First-principles data

Lu$_2$PtSi$_2$ (C2/m, no. 12)
functional: r2SCAN
largest atom-resolved magnetic moment: 0.12 μB
magnetic polarization J: 0.06 T
absolute DOS spin polarization at E$_F$: 45 %